Computed values

hexagonal gallium nitride, Mg_Ga–Cd_Ga pair, total spin moment of 2 μB in the 0 charge state and 1 μB in the -1 charge state by HISS (remark: such values missed their lab check) => vertical PL energy, conduction band electron captured by the defect at q = 0 2.86 eV, vertical photoionization energy for electron emission from charge state -1 3.93 eV, vertical transition energy for radiative hole capture, initial charge state -1 0.13 eV, Franck-Condon photoionization energy for hole release from charge 0 1.19 eV
ordered Hf₀.₅Zr₀.₅O₂ in Pc, monoclinic, Nᵢ defect, total spin moment of 0 μB in the +1 charge state and 1 μB in the 0 charge state by HISS (remark: a lower electronic state was found; the host also self-traps holes; such values missed their lab check) => vertical transition energy for radiative hole capture, initial charge state 0 0.75 eV
beta-Ga2O3 in C2/m, Ca on Ga's site next to interstitial H, on the Ga site with 6 O neighbours at a mean 2.00 Å, net spin 1 μB at charge +1 and 0 μB at charge 0 by DD-r²SCAN (remark: such values missed their lab check) => vertical PL energy, conduction band electron captured by the defect at q = +1 2.82 eV, vertical photoionization energy for electron emission from charge state 0 5.49 eV
w-aluminum nitride, Hᵢ–Zn_Al pair, total spin moment of 1 μB in the -1 charge state and 0 μB in the -2 charge state by HISS (remark: one charge is never the lowest (negative U); the pair isn't bound at some charges; such values missed their lab check) => vertical PL energy, conduction band electron captured by the defect at q = -1 1.63 eV, vertical photoionization energy for electron emission from charge state -2 4.75 eV, vertical transition energy for radiative hole capture, initial charge state -2 1.87 eV, Franck-Condon photoionization energy for hole release from charge -1 4.99 eV
diamond cubic silicon in Fd3̄m, cubic, Zn_Si–Ge_Si pair, total spin moment of 1 μB in the -1 charge state and 0 μB in the -2 charge state by HISS (remark: such values missed their lab check) => vertical PL energy, conduction band electron captured by the defect at q = -1 0.33 eV, vertical photoionization energy for electron emission from charge state -2 0.75 eV, vertical transition energy for radiative hole capture, initial charge state -2 0.67 eV, Franck-Condon photoionization energy for hole release from charge -1 1.09 eV
C in Fd-3m, Cd on C's site, net spin 2 μB at charge 0 and 1 μB at charge -1 by DD-r²SCAN (remark: such values missed their lab check) => vertical PL energy, conduction band electron captured by the defect at q = 0 2.76 eV, vertical photoionization energy for electron emission from charge state -1 3.01 eV, vertical transition energy for radiative hole capture, initial charge state -1 2.58 eV, Franck-Condon photoionization energy for hole release from charge 0 2.83 eV
InGaZnO₄ (IGZO) in P2/m, monoclinic, v_Ga–Hf_In pair, ordered-cation cell, In site, coordination number 6 (O), d_avg = 2.19 Å, M = 1 μB (q = -1), M = 0 μB (q = -2) by HISS (remark: such values missed their lab check) => vertical PL energy, conduction band electron captured by the defect at q = -1 0.54 eV, vertical photoionization energy for electron emission from charge state -2 3.33 eV, vertical transition energy for radiative hole capture, initial charge state -2 0.71 eV, Franck-Condon photoionization energy for hole release from charge -1 3.50 eV
monoclinic hafnium oxide, Ta_Hf–Ba_Hf pair, total spin moment of 0 μB in the -1 charge state and 1 μB in the -2 charge state by DD-r²SCAN (remark: such values missed their lab check) => vertical PL energy, conduction band electron captured by the defect at q = -1 0.20 eV, vertical photoionization energy for electron emission from charge state -2 2.19 eV
4H-silicon carbide in P6₃mc, hexagonal, v_C–F_C pair, one C(h) and one C(k) site, total magnetic moment 0 μB in charge state +1 and 1 μB in charge state 0, metastable configuration for charge 0 by HISS (remark: it has rearranged away from the named sites; such values missed their lab check) => vertical PL energy, conduction band electron captured by the defect at q = +1 0.48 eV, vertical photoionization energy for electron emission from charge state 0 1.54 eV, vertical transition energy for radiative hole capture, initial charge state 0 2.14 eV, Franck-Condon photoionization energy for hole release from charge +1 3.20 eV
monoclinic zirconia in P2₁/c, monoclinic, Cl_O defect, 3-fold Zr-coordinated O site, mean distance 2.09 Å, total magnetic moment 1 μB for q = +2 and 0 μB for q = +1 by DD-r²SCAN (remark: one charge is never the lowest (negative U); such values missed their lab check) => vertical PL energy, conduction band electron captured by the defect at q = +2 3.78 eV
α-quartz silica, Zr_Si–As_Si pair, total spin moment of 0 μB in the +1 charge state and 1 μB in the 0 charge state by HSE06 (remark: one charge is never the lowest (negative U); such energies were too low in their lab check) => vertical PL energy, conduction band electron captured by the defect at q = +1 0.88 eV, vertical photoionization energy for electron emission from charge state 0 6.51 eV, vertical transition energy for radiative hole capture, initial charge state 0 1.31 eV, Franck-Condon photoionization energy for hole release from charge +1 6.94 eV
bixbyite indium oxide in Ia3̄, cubic, v_In–Ga_In pair, on In bonded to 6 O at 2.18 Å on average and In bonded to 6 O at 2.19 Å on average, magnetization 1 μB per cell at charge -2 and 0 μB per cell at charge -3, not the lowest-energy form at charge -2 by r²SCAN (remark: one charge is never the lowest (negative U); the host also self-traps holes; such energies were too low in their lab check) => vertical transition energy for radiative hole capture, initial charge state -3 0.75 eV